compound  system  theory  remark  infrared intensity per cell for polarization perpendicular to the surface [km/mol]
SiO2 (amorphous, surface OH: 4.1 nm⁻²)  band of the symmetric Si-Cl stretch of Cl bonded to Si (mixed with the skeletal bend at Si bonded to two Cl, O and Si; Si-Si stretch of Si bonded to three Cl and Si; the lower in wavenumber of 2 such; one mode per cell) at the reacting site after the step O-H* + Si2Cl6 → O-Si(SiCl3)Cl2* + HCl (SiCl3 = trichlorosilyl), 1.5 nm² cell  rev-vdW-DF2  not checked against measurements; one small patch, and a learned potential made the glass; the product may have lower forms; less sure, as it couples to atoms that were held  4.2